Simulation summary

MPB, on r2SCAN with the gap of HSE06 gives příbramite (CuSbSe2) in Pnma (remark: the shortest wavelength that was tried) a shortest wavelength at which a waveguide's dispersion is anomalous of 1105 nm.
MPB, on r2SCAN+rVV10 with the gap of HSE06 predicts that In2GeTe4 in I-4, tetragonal (remark: the shortest wavelength that was tried) has a shortest wavelength at which a waveguide's dispersion is anomalous of 1303 nm.
MPB, on r2SCAN with the gap of HSE06 gives monoclinic La2SiO5 a shortest wavelength at which a waveguide's dispersion is anomalous of 578 nm.
MPB, on r2SCAN with the gap of HSE06 predicts that Ba3SiO5 in I4/mcm, tetragonal has a shortest wavelength at which a waveguide's dispersion is anomalous of 598 nm.
MPB, on r2SCAN with the gap of HSE06 predicts that CaLaAlO4 in I4mm, tetragonal has a shortest wavelength at which a waveguide's dispersion is anomalous of 553 nm.
MPB, on r2SCAN with the gap of HSE06 gives R-Nb2O5 a shortest wavelength at which a waveguide's dispersion is anomalous of 646 nm.
r2SCAN+D4 with the gap of HSE06 predicts that orthorhombic GeS (remark: the shortest wavelength that was tried) has a shortest wavelength at which a waveguide's dispersion is anomalous of 805 nm.
MPB, on r2SCAN with the gap of HSE06 gives Sr3CdO4 in Cmmm, orthorhombic a shortest wavelength at which a waveguide's dispersion is anomalous of 721 nm.
MPB, on r2SCAN with the gap of HSE06 gives KScGe2O6 in C2/c, monoclinic a shortest wavelength at which a waveguide's dispersion is anomalous of 634 nm.
MPB, on r2SCAN+rVV10 with the gap of HSE06 predicts that ordered ZnTe0.8Se0.2 in P3m1, trigonal has a shortest wavelength at which a waveguide's dispersion is anomalous of 911 nm.
MPB, on r2SCAN with the gap of HSE06 predicts that AlTa2O6 in P42/mnm, tetragonal has a shortest wavelength at which a waveguide's dispersion is anomalous of 1425 nm.
MPB, on r2SCAN with the gap of HSE06 gives Ba8Zr3Sb4O24 in P-3m1, trigonal a shortest wavelength at which a waveguide's dispersion is anomalous of 579 nm.
MPB, on r2SCAN+rVV10 with the gap of HSE06 predicts that Li2CdGeTe4 in I-42m, tetragonal has a shortest wavelength at which a waveguide's dispersion is anomalous of 1038 nm.
MPB, on r2SCAN with the gap of HSE06 predicts that Sr3Si2As4 in C2/c, monoclinic has a shortest wavelength at which a waveguide's dispersion is anomalous of 918 nm.
MPB, on r2SCAN with the gap of HSE06 predicts that Mg2CdZn2Te5 in I-4m2 has a shortest wavelength at which a waveguide's dispersion is anomalous of 852 nm.
MPB, on r2SCAN with the gap of HSE06 predicts that BaSrLuBiO6 in Pc, monoclinic has a shortest wavelength at which a waveguide's dispersion is anomalous of 738 nm.